DFT results

| formula | symmetry | functional | result |
|---|---|---|---|
| CsK2LiH4 (cesium potassium lithium hydride) | Cmcm | r²SCAN | Li–H nearest-neighbor distance 1.87 Å; K–H nearest-neighbor distance 2.72 Å; Cs–H nearest-neighbor distance 3.16 Å |
| Y3Ir2AgIn3 | P-62m | r²SCAN | Ag–In nearest-neighbor distance 2.81 Å; Ir–In nearest-neighbor distance 2.84 Å; Y–Ir nearest-neighbor distance 3.01 Å |
| PuCl6 | R-3 | r2SCAN+rVV10 | Pu–Cl nearest-neighbor distance 2.45 Å |
| Sc2ZrNi4Ge2Si2 | Immm | r²SCAN | Ni–Si nearest-neighbor distance 2.31 Å; Ni–Ge nearest-neighbor distance 2.39 Å; Sc–Ge nearest-neighbor distance 2.77 Å; Zr–Si nearest-neighbor distance 2.78 Å |